Computed values

Compound  Symmetry  Case  Functional  Result
ZnGeO3  Pnma  Na on Zn's site  the study of a defect (r²SCAN, against HSE06's band edges, with one trapped carrier's self-interaction removed)  energy of formation of the defect with the Fermi energy at the gap centre, in the growth limit that favours it 0.90 eV
SbAsS3  #62  H_i center  the study of a defect (r²SCAN+rVV10, against HSE06's band edges)  energy of formation of the defect with the Fermi energy at the gap centre, in the growth limit that favours it 0.89 eV
ordered In0.875Al0.125As  #216  Ti_Al center  the study of a defect (r²SCAN+rVV10, against HSE06's band edges)  energy of formation of the defect with the Fermi energy at the gap centre, in the growth limit that favours it 1.24 eV; defect formation energy at mid-gap on the lowest-energy site under the most favorable growth conditions 1.24 eV
Ca2SnO4 (calcium orthostannate)  #55  Sr_Ca center  the study of a defect (r²SCAN, against HSE06's band edges, with one trapped carrier's self-interaction removed)  energy of formation of the defect with the Fermi energy at the gap centre, in the growth limit that favours it 0.37 eV
Ag2GeSe2S  #36  Zn_i center  the study of a defect (r²SCAN+rVV10, against HSE06's band edges)  energy of formation of the defect with the Fermi energy at the gap centre, in the growth limit that favours it 1.51 eV; interstitial formation energy at mid-gap (elemental reference) 0.11 eV
Sr3Al2P4  #15  H_i center  the study of a defect (r²SCAN+rVV10, against HSE06's band edges)  energy of formation of the defect with the Fermi energy at the gap centre, in the growth limit that favours it 1.04 eV
Si2ON2 (disilicon dinitride oxide)  #36  As_Si center  the study of a defect (r²SCAN, against HSE06's band edges)  energy of formation of the defect with the Fermi energy at the gap centre, in the growth limit that favours it 4.40 eV
Y3BiO6  #148  Mn_i center  the study of a defect (r²SCAN, against HSE06's band edges)  energy of formation of the defect with the Fermi energy at the gap centre, in the growth limit that favours it 3.43 eV; interstitial formation energy at mid-gap (elemental reference) 1.21 eV
InAlO3  #194  S_i center  the study of a defect (r²SCAN, against HSE06's band edges)  energy of formation of the defect with the Fermi energy at the gap centre, in the growth limit that favours it 4.77 eV; interstitial formation energy at mid-gap (elemental reference) 4.63 eV
Ge2SeS  Pmc21  Sb on Se's site  the study of a defect (r²SCAN+rVV10, against HSE06's band edges)  energy of formation of the defect with the Fermi energy at the gap centre, in the growth limit that favours it 0.83 eV
Cu3POSe3  #8  Ge_Se center  the study of a defect (r²SCAN, against HSE06's band edges)  energy of formation of the defect with the Fermi energy at the gap centre, in the growth limit that favours it 2.78 eV; defect formation energy at mid-gap on the lowest-energy site under the most favorable growth conditions 2.70 eV
Bi24V2O41  #16  Ru_Bi center  the study of a defect (r²SCAN, against HSE06's band edges)  energy of formation of the defect with the Fermi energy at the gap centre, in the growth limit that favours it 0.54 eV
NbSb3O8  #1  Ta_Sb center  the study of a defect (r²SCAN, against HSE06's band edges, with one trapped carrier's self-interaction removed)  energy of formation of the defect with the Fermi energy at the gap centre, in the growth limit that favours it 0.21 eV
TiGeO4  #65  Cr_Ti center  the study of a defect (r²SCAN, against HSE06's band edges)  energy of formation of the defect with the Fermi energy at the gap centre, in the growth limit that favours it 0.20 eV
InRe4C14O14I3  #2  H_i center  the study of a defect (r²SCAN+rVV10, against HSE06's band edges)  energy of formation of the defect with the Fermi energy at the gap centre, in the growth limit that favours it 1.85 eV
Ga2Al4O9  #165  Li_i center  the study of a defect (r²SCAN, against HSE06's band edges, with one trapped carrier's self-interaction removed)  energy of formation of the defect with the Fermi energy at the gap centre, in the growth limit that favours it 1.49 eV; interstitial formation energy at mid-gap (elemental reference) -0.85 eV
pyrochlore scandium disilicate  -  Mn_i center  the study of a defect (r²SCAN, against HSE06's band edges)  energy of formation of the defect with the Fermi energy at the gap centre, in the growth limit that favours it 3.96 eV; interstitial formation energy at mid-gap (elemental reference) 3.96 eV
Li3PaS4  #13  Lu_Pa center  the study of a defect (r²SCAN, against HSE06's band edges, with one trapped carrier's self-interaction removed)  energy of formation of the defect with the Fermi energy at the gap centre, in the growth limit that favours it 0.74 eV
La3Ga5O12  Ia-3d  interstitial Ni  the study of a defect (r²SCAN, against HSE06's band edges)  energy of formation of the defect with the Fermi energy at the gap centre, in the growth limit that favours it 2.28 eV; interstitial formation energy at mid-gap (elemental reference) 2.28 eV
MgZnSi2As4  #82  Cu_Zn center  the study of a defect (r²SCAN, against HSE06's band edges, with one trapped carrier's self-interaction removed)  energy of formation of the defect with the Fermi energy at the gap centre, in the growth limit that favours it 0.06 eV; defect formation energy at mid-gap on the lowest-energy site under the most favorable growth conditions 0.06 eV
Ca5Ge3O11  #2  Fe_Ge center  the study of a defect (r²SCAN, against HSE06's band edges)  energy of formation of the defect with the Fermi energy at the gap centre, in the growth limit that favours it 1.09 eV
O1-nickel dioxide  -  Bi_Ni center  the study of a defect (r²SCAN+rVV10, against HSE06's band edges, with one trapped carrier's self-interaction removed)  energy of formation of the defect with the Fermi energy at the gap centre, in the growth limit that favours it 1.87 eV
Nb9VO25  #82  Sb_V center  the study of a defect (r²SCAN, against HSE06's band edges)  energy of formation of the defect with the Fermi energy at the gap centre, in the growth limit that favours it 0.64 eV
Bi2Se3 (bismuth selenide)  #12  Cu_i center  the study of a defect (r²SCAN+rVV10, against HSE06's band edges)  energy of formation of the defect with the Fermi energy at the gap centre, in the growth limit that favours it 0.11 eV; interstitial formation energy at mid-gap (elemental reference) -0.02 eV